We ran PBEsol ΔSCF on r²SCAN+rVV10 geometries on a Cl atom (in Cl3Si; bonded to Si; one of 3 alike) of reacted SiCl4 (split into Cl3Si (on O) and Cl (on Si)) on amorphous SiO$_2$ with 4.1 Si-CH$_3$ groups/nm² (at a coverage of 0.69/nm²) (remark: its lab check passed, but had no case like this; one small patch, and a learned potential made the glass; other products may be lower) and found that its chlorine 2p3/2 ionisation energy referred to the adsorbate-free surface's vacuum level after calibration against a single measured line is 205.29 eV.
We ran r²SCAN ΔSCF on r²SCAN+rVV10 geometries on a Cl atom (bonded to Zr, and to Al of the surface; Cl-Zr 2.62 Å, Cl-surface Al 2.27 Å; one of 2 alike) of intact adsorbed ZrCl4 on clean α-Al$_2$O$_3$(0001) (at a coverage of 0.73/nm²) (remark: its lab check passed, but had no case like this) and found that its chlorine 2p3/2 ionisation energy referred to the adsorbate-free surface's vacuum level after calibration against a single measured line is 204.59 eV.
When a Cl atom (bonded to Zr, and to 2 Ru of the surface; one of 2 alike) of intact adsorbed ZrCl4 on bare Ru(0001) (coverage 0.99 per nm²) is calculated with RPBE ΔSCF on r²SCAN+rVV10 geometries (remark: its lab check passed, but had no case like this), the Cl 2p3/2 binding energy (referenced to the Fermi level, calibrated to one measured line) is 199.04 eV.
When a Cl atom (bonded to Ga, and to Ir of the surface; one of 2 alike) of intact adsorbed GaCl3 on bare Ir(111) slab (at a coverage of 0.98/nm²) is calculated with RPBE ΔSCF on r²SCAN+rVV10 geometries (remark: its lab check passed, but had no case like this; at best metastable, as a reacted form is lower), the Cl 2p3/2 binding energy (referenced to the Fermi level, calibrated to one measured line) is 198.12 eV.
When a Cl atom (bonded to Si of the surface; Cl-surface Si 2.07 Å) of reacted Cl2 (split into 2 × Cl (on Si)) on Cl/Si(100)-(2×1) (1 ML, one Cl per dimer atom) (at a coverage of 0.85/nm²) is calculated with PBEsol ΔSCF on r²SCAN+rVV10 geometries (remark: other products may be lower), the chlorine 2p3/2 ionisation energy referred to the adsorbate-free surface's vacuum level after calibration against a single measured line is 204.84 eV.
We ran PBEsol ΔSCF on r²SCAN+rVV10 geometries on a Cl atom (in Cl4Ta; bonded to Ta, and to Hf of the surface) of the adsorbed product of the step O-H* + TaCl5 → O-TaCl4* + HCl on hydroxylated monoclinic HfO2(001), with 7.6 bridging OH per nm² (coverage 0.95 per nm²) (remark: its lab check passed, but had no case like this; the product may have lower forms) and found that its chlorine 2p3/2 ionisation energy referred to the adsorbate-free surface's vacuum level after calibration against a single measured line is 203.88 eV.
When a Cl atom (in Cl4Ta; bonded to Ta, and to Mo of the surface; one of 2 alike) of the adsorbed product of the step TaCl5 → TaCl4* + Cl* on bare Mo(110) slab (at a coverage of 0.89/nm²) is calculated with r²SCAN ΔSCF on r²SCAN+rVV10 geometries (remark: its lab check passed, but had no case like this; the product may have lower forms), the Cl 2p3/2 binding energy (referenced to the Fermi level, calibrated to one measured line) is 199.11 eV.
We ran r²SCAN ΔSCF on r²SCAN+rVV10 geometries on a Cl atom (bonded to Si; one of 2 alike) of intact adsorbed Si2Cl6 on bare Rh(111) slab (at a coverage of 1.01/nm²) (remark: its lab check passed, but had no case like this; at best metastable, as a reacted form is lower; a charge-transfer final state, so the main line may lie higher) and found that its Cl 2p3/2 binding energy (referenced to the Fermi level, calibrated to one measured line) is 199.80 eV.